First-principles data

compound  space group  system  theory  remark  result
InGaZnO4  P2/m  Li on Zn's site next to Mg on Zn's site, Ga and Zn ordered in rows, charge +1, spin 1, about Cs symmetry, nucleus: Zn with 4 O at 1.96 to 2.04 Å, 2.04 Å from the atom with the most spin, mean of 2 alike  DD-PBE0 on HSE06 geometries  -  ⁶⁷Zn electric quadrupole coupling e²qQ/h 14.6 MHz; local spin population from Voronoi analysis -0.002 electrons
wurtzite ZnO  #186  S-N pair (S(O)–N(O)), charge 0, spin 1/2, about Cs symmetry, nucleus: Zn with 3 O at 1.96 to 1.99 Å and 1 N at 1.97 Å, 1.97 Å from the atom with the most spin, mean of 2 alike  DD-PBE0 on HSE06 geometries  -  ⁶⁷Zn electric quadrupole coupling e²qQ/h 6.23 MHz; local spin population from Voronoi analysis 0.028 electrons
argutite (GeO2)  -  Ge-site Zn, charge 0, spin 1, about Cs symmetry, nucleus: Zn with 6 O at 1.94 to 2.09 Å, part of the defect, 2.09 Å from the atom with the most spin  r2SCAN on HSE06 geometries  -  ⁶⁷Zn electric quadrupole coupling e²qQ/h 30.2 MHz; local spin population from Voronoi analysis 0.167 electrons
2H-AlN  -  Zn-Be pair (Zn(Al)–Be(Al)), charge +1, spin 3/2, about Cs symmetry, nucleus: Zn with 4 N at 1.91 to 2.17 Å, part of the defect, 5.13 Å from the atom with the most spin  r2SCAN on HSE06 geometries  a lower, rearranged state exists; a state with opposed spins is lower; the ground state is unsure  ⁶⁷Zn electric quadrupole coupling e²qQ/h -41.1 MHz; local spin population from Voronoi analysis 0.116 electrons
rutile SnO2  -  Zn-F pair (Zn(Sn)–F(O)), charge 0, spin 1/2, about Cs symmetry, nucleus: Zn with 4 O at 1.97 to 2.08 Å, part of the defect, 2.3 Å from the atom with the most spin  DD-PBE0 on HSE06 geometries  -  ⁶⁷Zn electric quadrupole coupling e²qQ/h 22.6 MHz; local spin population from Voronoi analysis -0.004 electrons
zincblende Si0.5Ge0.5  #216  Si-site Zn, an ordered alloy, charge 0, spin 1, about C3v symmetry, nucleus: Zn with 4 Ge at 2.37 to 2.46 Å, part of the defect, 2.46 Å from the atom with the most spin  r2SCAN on HSE06 geometries  probably depends on the cell's size; rough, as it's sensitive to the k-mesh  ⁶⁷Zn electric quadrupole coupling e²qQ/h -17.9 MHz
alpha-Al2O3  #167  Zn-Y pair (Zn(Al)–Y(Al)), charge +1, spin 1, about C1 symmetry, nucleus: Zn with 4 O at 1.87 to 2.05 Å, part of the defect, 2.51 Å from the atom with the most spin  PBEsol on HSE06 geometries  -  ⁶⁷Zn electric quadrupole coupling e²qQ/h 31.6 MHz; local spin population from Voronoi analysis 0.057 electrons